{"compound": "Ru", "space_group": "P63/mmc", "system": "Cl-N pair (Cl off-centre on a vacant Ru site and interstitial N), 96-site supercell, 4.41 Å apart, sharing 1 host neighbour, Cl beside 4 Ru, N beside 5 Ru", "method": "r2SCAN", "minimum N-Ru distance [Å]": 1.85}